Computed values

We ran r²SCAN on the (110) surface of Ti4WRu3 (P4/mmm) (10.8 Å film) and found that its average nearest-neighbor distance is 2.608 Å, its z$_{max}$ − z$_{min}$ of the slab's atomic positions is 8.689 Å and its min. internuclear distance is 2.511 Å. When the (001) rock-salt USb surface (15.2 Å film) is calculated with PBEsol, the average nearest-neighbor distance is 3.000 Å, the z$_{max}$ − z$_{min}$ of the slab's atomic positions is 12.62 Å and the min. internuclear distance is 2.933 Å. We ran r²SCAN on the (010) orthorhombic TaNb$_2$Mo$_3$ surface (Cmmm) (6.9 Å film) and found that its average nearest-neighbor distance is 2.732 Å, its z$_{max}$ − z$_{min}$ of the slab's atomic positions is 4.716 Å and its min. internuclear distance is 2.692 Å. When the (100) orthorhombic InGa$_2$As$_2$Sb surface (Imm2) (4.2 Å film) is calculated with r²SCAN, the average nearest-neighbor distance is 2.478 Å, the z$_{max}$ − z$_{min}$ of the slab's atomic positions is 3.005 Å and the min. internuclear distance is 2.397 Å. We ran PBEsol on a thin film exposing the (10-10) face of Zr$_6$Ga$_2$Al (about 13 Å thick (on the ordered crystal's own axes), with In for the outermost Ga) and found that its average nearest-neighbor distance is 2.819 Å, its z$_{max}$ − z$_{min}$ of the atomic positions is 11.46 Å and its minimum distance d$_{min}$ from a substitution site to any atom in the rest of the slab is 2.929 Å. When the (010) monoclinic Au$_4$Sn$_2$Bi$_3$ surface (C2/m) (6.3 Å film) is calculated with r²SCAN, the average nearest-neighbor distance is 2.791 Å, the z$_{max}$ − z$_{min}$ of the slab's atomic positions is 4.937 Å and the min. internuclear distance is 2.683 Å. When a thin film exposing the (110) face of HfTa$_2$Mn$_3$ (about 9 Å thick, with Re for the outermost Mn) is calculated with PBEsol, the average nearest-neighbor distance is 2.624 Å, the z$_{max}$ − z$_{min}$ of the atomic positions is 6.959 Å and the minimum distance d$_{min}$ from a substitution site to any atom in the rest of the slab is 2.609 Å. We ran PBEsol on a (001) film of CsAuTe (about 14 Å thick, with Na for the outermost Cs) and found that its average nearest-neighbor distance is 2.907 Å, its z$_{max}$ − z$_{min}$ of the atomic positions is 11.61 Å and its minimum distance d$_{min}$ from a substitution site to any atom in the rest of the slab is 3.290 Å. When the (10-10) hexagonal Mg$_3$PdGa$_2$Al$_3$ surface (P-62m) (5.9 Å film) is calculated with r²SCAN, the average nearest-neighbor distance is 2.621 Å, the z$_{max}$ − z$_{min}$ of the slab's atomic positions is 4.463 Å and the min. internuclear distance is 2.565 Å. When the (11-20) rhombohedral PtAgBi$_6$ surface (R-3) (10.5 Å film) is calculated with PBEsol, the average nearest-neighbor distance is 2.819 Å, the z$_{max}$ − z$_{min}$ of the slab's atomic positions is 9.849 Å and the min. internuclear distance is 2.716 Å. When the (001) surface of RbSnCl2I (P21/m) (8.2 Å film) is calculated with r²SCAN (remark: doubtful: the cell's symmetry or starting geometry may have kept it from a lower structure), the average nearest-neighbor distance is 2.795 Å. We ran HSE06 on the (010) monoclinic InGa$_2$P$_2$Sb surface (Cm) (6.2 Å film) and found that its average nearest-neighbor distance is 2.429 Å, its z$_{max}$ − z$_{min}$ of the slab's atomic positions is 4.818 Å and its min. internuclear distance is 2.320 Å.